## C3F6 (P-1, #2), at 1 GPa
rVV10 results
volume: 12 Å³ per atom

## Zr4WN4 (I4/m, #87)
r2SCAN meta-GGA results
volume: 13 Å³ per atom